First-principles data

r2SCAN molecular dynamics gives a recoil event initiated on the selenium sublattice of tungsten diselenide (2H polytype, bonded to 3 W, 150-atom cell at 0 K, at r2SCAN+rVV10's lattice, kicked about 3° off [0001], 47° from pointing at a bonded neighbour, on a line that passes 0.2 Å from the Se atom 3.3 Å ahead, one trajectory after a recoil of 42.8 eV) a t(E_pot,max) of 171.9 fs, a recoil atom displacement at peak potential energy of 2.55 angstrom, a minimum Se–Se pair separation r_min attained in the simulation box of 1.65 angstrom, a Se–W distance of closest approach in the simulation cell of 1.84 angstrom and a minimum W–W pair separation r_min attained in the simulation box of 2.27 angstrom. PBEsol ΔSCF on r2SCAN+rVV10 geometries predicts that a Cl atom (bonded to 3 Cu of the surface) of the adsorbed product of the step AlCl3 → AlCl2* + Cl* on bare Cu(111) slab (coverage 1.14 per nm²) (remark: not checked against measurements; the product may have lower forms) has a Cl 2p3/2 binding energy shift relative to Cl bonded to Al in gas-phase AlCl3 (work function of the adsorbate-free surface added) of -3.14 eV. r2SCAN+rVV10 predicts that a bilayer of GaSe-type GaInSe2 (Se-In-Ga-Se from the bottom) on SnSe2 with its upper layer shifted 1/6 of the cell's long diagonal from AbC CbbC stacking (sites lettered from the bottom, anions in capitals, strained to a common lattice, AbC AccA is at 1/3) (remark: not checked against measurements) has an energy relative to AbC AccA stacking of 49.08 meV per unit cell, a van der Waals gap (distance between facing atomic planes) of 3.562 angstrom and an electrostatic potential jump from the vacuum below to the vacuum above of 293.3 mV. RPBE//rev-vdW-DF2 gives the reaction Al(dmap)I2* → Al(dmap)I* + I* on Al/Ni-terminated NiAl(110) (dmap: 1-dimethylamino-2-propoxide) (remark: a bond is so stretched that an adsorbate may be little more than its pieces; the barrier may be too low, as DFT didn't follow the whole path; the reactant is unbound in this method, so this means little) an activation energy (Ea) relative to the adsorbed reactant state of 0.00 eV. DFT-HSE06 gives Cr on Cd's site in zinc-blende CdTe in F-43m (net spin 4 μB at charge 0 and 5 μB at charge -1) (remark: such values missed their lab check) a Franck–Condon shift dFC in charge state 0, from the geometry of charge state -1 of 0.17 eV, a mean number of phonons emitted (Huang–Rhys factor) on relaxing in charge state 0 from the charge -1 geometry of 21, an effective phonon frequency ħΩ for charge state 0 in the 0/-1 configuration coordinate diagram of 7 meV, a Franck–Condon shift dFC in charge state -1, from the geometry of charge state 0 of 0.17 eV, a mean number of phonons emitted (Huang–Rhys factor) on relaxing in charge state -1 from the charge 0 geometry of 21 and an effective phonon frequency ħΩ for charge state -1 in the 0/-1 configuration coordinate diagram of 7 meV. transition-state theory with Eckart tunneling on PBE0-D3(BJ)//ωB97X-D3(BJ) gives the reaction W(CH3)6(g) + SiH4(g) → W(SiH3)(CH3)5(g) + CH4(g) (remark: not checked against measurements) a base-10 logarithm of the limiting high-pressure rate constant k∞ in cm³ molecule⁻¹ s⁻¹ at 100 °C of -21.1, a base-10 logarithm of the limiting high-pressure rate constant k∞ in cm³ molecule⁻¹ s⁻¹ at 200 °C of -19.7, a base-10 logarithm of the limiting high-pressure rate constant k∞ in cm³ molecule⁻¹ s⁻¹ at 300 °C of -18.8 and a base-10 logarithm of the limiting high-pressure rate constant k∞ in cm³ molecule⁻¹ s⁻¹ at 400 °C of -18.0. DFT-HSE06 predicts that F on O's site next to N on O's site in monoclinic ZrO2 in P21/c (charge -1, spin 1/2, on the O site with 4 Zr at a mean 2.21 Å and the O site with 3 Zr at a mean 2.09 Å, about C1 symmetry, nucleus: N with 4 Zr at 2.11 to 2.22 Å, part of the defect, 4.58 Å from the atom with the most spin) has a ¹⁴N Fermi contact hyperfine constant of 0.12 MHz, a dipolar hyperfine coupling T of ¹⁴N (A∥ = A_iso + 2T) of 0.06 MHz, a ¹⁴N NQCC of 0.42 MHz, an EFG asymmetry (Vxx − Vyy)/Vzz of 0.06 and a net unpaired spin inside the atomic Voronoi polyhedron of 0.001 electrons. LAK on r2SCAN geometries predicts that an O atom (bonded to 4 In; 3.71 Å from the defect) at an O vacancy (charge 0; the missing O was bonded to 2 In and 1 Zn; nearest metals In at 1.2 Å, In at 2.1 Å, Zn at 2.2 Å, Zn at 3.1 Å and In at 3.4 Å) in amorphous indium-zinc oxide (5:1 In:Zn) (remark: such values missed their lab check; a learned potential made the glass) has a NQCC C_Q for ¹⁷O of 3.34 MHz. r2SCAN+rVV10 gives the etch step (*N)2(*NH)Si(SH) + HF(g) → (*N)2(*NH)SiF + H2S(g) (HF replacing SH) on β-Si3N4(0001) with 6.0 NH2 and 6.0 NH per nm² (1.50 nm² cell) (remark: not checked against measurements) an adsorption energy of the pre-reaction complex (negative if exothermic) of -0.75 eV. HSE06 (partly with r2SCAN force constants) + T-matrix and Boltzmann transport gives substitutional Mo on the In site in indium arsenide (charge +1, 2 unpaired electrons, no free-carrier scattering, 1e20 defects/cm³) (remark: the same calculation in r2SCAN missed its lab check on dopants that give free carriers; the defect's scattering is probably a little low; leaves out scattering by the defect's spin or reorientation) an average defect scattering rate of 0.5 THz phonons from the force-constant difference alone of 0.030 ns⁻¹, an average defect scattering rate of 1 THz phonons from the force-constant difference alone of 1.1 ns⁻¹, an average defect scattering rate of 1.5 THz phonons from the force-constant difference alone of 13 ns⁻¹ and an average defect scattering rate of 2 THz phonons from the force-constant difference alone of 40 ns⁻¹. r2SCAN-D4/SMD//B3LYP-D4 gives the aqueous cleavage of the Si-O bond of Si(NH2)2(OH)-OSiH3 (a cluster model of silicon oxynitride) by OH⁻ with N(CH3)4⁺ (3 further explicit waters, etchant at 1 mol/L, its parts already together, associative path) (remark: this method missed its lab check) a ΔG‡ at 25 °C (maximum rise in G from the reactants or any prior minimum) of 50.8 kJ mol⁻¹ and a log10(k_Eyring/s⁻¹) per bond at 25 °C with 1 mol/L pre-associated etchant of 3.9. LAK on r2SCAN geometries gives an O atom (bonded to 2 In and 2 Zn; 2.49 Å from the defect) at an O vacancy with one H 2.6 Å away (charge -1; as H on metal; the missing O was bonded to 1 In, 1 Ga and 2 Zn; the metals nearest to the vacant site are Ga at 1.6 Å, In at 1.7 Å, Zn at 2.2 Å, Zn at 2.3 Å and Zn at 3.6 Å) in amorphous InGaZnO_x (In/Ga/Zn molar ratio 2/1/1) (remark: such values missed their lab check; a learned potential made the glass; metals trap two of the electrons, and in HSE06 such forms are almost never as stable as charge +1) a NQCC C_Q for ¹⁷O of 2.77 MHz. DFT-r2SCAN predicts that Cr at the Rh(111)/α-quartz SiO2(0001) coincidence interface with O-terminated SiO2 (one solute atom per 0.81 nm², matched at 13:4 surface cells, rotated by 13.9°, SiO2 strained by -1.5% and -1.5%) (remark: this method missed its lab check; an idealized interface, with no sites tried inside the SiO2; the host has moments that may be an artifact; the fracture surfaces are metastable; the bare oxygen-rich face may have a lower form) has a free-surface minus interface segregation energy per solute atom (Rice-Wang, negative = embrittling), with the solute on the Rh fracture surface of 1.83 eV and a solute-induced change in work of separation, with the solute on the Rh side after fracture of 0.36 J m-2. HSE06-D3(BJ)//r2SCAN+rVV10 predicts that the etch step *OH + *OH → *O + H2O(g) (H2O forming from OH and a neighbouring OH; once the site has reacted with 2 HCl) on bare bixbyite In2O3(111) (1.78 nm² cell) (remark: not checked against measurements; the initial surface may have a lower form) has an Ea of 1.51 eV. RPBE//rev-vdW-DF2 predicts that the reaction Ru(CH2CHCH2)2(cod)* → Ru(CH2CHCH2)(CH2CHCH)(cod)* + H* on Ru(0001) precovered with 1.9 CH2CHCH2 per nm² (1.59 nm² cell, cod: 1,5-cyclooctadiene) (remark: any barrier to entering the layer is left out) has an energy of the activated complex relative to the reactant in the gas phase of 1.15 eV. rev-vdW-DF2 gives SiH2I2 on Ni/Si-terminated NiSi(111) with 1.9 Me-amd nm⁻² preadsorbed (1.54 nm² cell, Me-amd: N,N'-dimethylacetamidinate) (remark: this method missed its lab check on clean surfaces; a pose with a barely broken bond is lower; an adsorbed state may be short-lived; it may split as it lands; the search may have missed a lower arrangement of the layer; the clean surface's cell may differ in width; it binds differently on the clean surface) a change in adsorption energy relative to the clean surface (positive = weaker binding) of 0.02 eV.